- (Be, Hf)-codoped GaN in the rocksalt structure (16.7% and 16.7% of cation sites, respectively), no applied stress, one SQS realization with cell contents Ga32Be8Hf8N48: r²SCAN+rVV10 average effective coordination number of N 4.4, mean interatomic distance from N to its bonded neighbors 2.014 Å
- planar-constrained hexagonal h-AlN with 4.17% of the cations replaced by Li and 4.17% by P, no applied stress, one SQS realization with cell contents Al44Li2P2N48: r²SCAN+rVV10 average effective coordination number of N 4.5, mean interatomic distance from N to its bonded neighbors 1.928 Å
- layered hexagonal (held flat) AlN with Mg on 16.7% of the cation sites and Ti on 16.7% of the cation sites, clamped to the wurtzite phase's (0001) plane at 0% biaxial strain, one quasi-random Al32Mg8Ti8N48 cell: r²SCAN+rVV10 average effective coordination number of N 3.7, mean interatomic distance from N to its bonded neighbors 1.872 Å
- (Be, Zr)-codoped AlN in the rocksalt structure (4.17% and 4.17% of cation sites, respectively), no applied stress, one SQS realization with cell contents Al44Be2Zr2N48: r²SCAN+rVV10 average effective coordination number of N 5.8, mean interatomic distance from N to its bonded neighbors 2.018 Å
- (B, La)-codoped AlN in the rocksalt structure (4.17% and 4.17% of cation sites, respectively), no applied stress, one SQS realization with cell contents Al44B2La2N48: r²SCAN+rVV10 average effective coordination number of N 4.8, mean interatomic distance from N to its bonded neighbors 1.958 Å
- rock salt AlN with In on 4.17% of the cation sites and Lu on 4.17% of the cation sites, stress-free, one quasi-random Al44In2Lu2N48 cell: r²SCAN+rVV10 average effective coordination number of N 5.8, mean interatomic distance from N to its bonded neighbors 2.044 Å
- planar-constrained hexagonal h-AlN with 16.7% of the cations replaced by B and 16.7% by Lu, no applied stress, one SQS realization with cell contents Al32B8Lu8N48: r²SCAN+rVV10 average effective coordination number of N 2.7, mean interatomic distance from N to its bonded neighbors 1.749 Å
- (Be, Zr)-codoped AlN in the rocksalt structure (25% and 25% of cation sites, respectively), no applied stress, one SQS realization with cell contents Al24Be12Zr12N48: r²SCAN+rVV10 average effective coordination number of N 4.0, mean interatomic distance from N to its bonded neighbors 1.948 Å
- layered hexagonal (held flat) AlN with Mg on 16.7% of the cation sites and Zr on 16.7% of the cation sites, clamped to the wurtzite phase's (0001) plane at -3% biaxial strain, one quasi-random Al32Mg8Zr8N48 cell: r²SCAN+rVV10 average effective coordination number of N 3.2, mean interatomic distance from N to its bonded neighbors 1.830 Å
- tetragonal (P42/nmc) HfO2 with N on 3.12% of the anion sites and H on 3.12% of the anion sites, stress-free, Hf32O60N2H2 cell: r²SCAN+rVV10 average effective coordination number of N 3.8, mean interatomic distance from N to its bonded neighbors 2.119 Å
- layered hexagonal (held flat) AlN with Be on 8.33% of the cation sites and Ge on 8.33% of the cation sites, stress-free, one quasi-random Al40Be4Ge4N48 cell: r²SCAN+rVV10 average effective coordination number of N 4.4, mean interatomic distance from N to its bonded neighbors 1.922 Å
- sphalerite-structure GaN:(Li,P) with 12.5 at.% Li and 12.5 at.% P relative to all cations, no applied stress, one SQS realization with cell contents Ga36Li6P6N48: r²SCAN+rVV10 average effective coordination number of N 3.4, mean interatomic distance from N to its bonded neighbors 1.864 Å
- (Li, Nb)-codoped GaN in the rocksalt structure (4.17% and 4.17% of cation sites, respectively), no applied stress, one SQS realization with cell contents Ga44Li2Nb2N48: r²SCAN+rVV10 average effective coordination number of N 5.9, mean interatomic distance from N to its bonded neighbors 2.106 Å
- layered hexagonal (held flat) AlN with Ga on 8.33% of the cation sites and Y on 8.33% of the cation sites, stress-free, one quasi-random Al40Ga4Y4N48 cell: r²SCAN+rVV10 average effective coordination number of N 4.4, mean interatomic distance from N to its bonded neighbors 1.968 Å
- Ca and Zr co-doped wurtzite GaN (16.7% and 16.7% of cation sites, respectively), (0001) layer biaxially strained by +2%, one Ga32Ca8Zr8N48 quasirandom cell, no configurational averaging: r²SCAN+rVV10 average effective coordination number of N 3.6, mean interatomic distance from N to its bonded neighbors 2.012 Å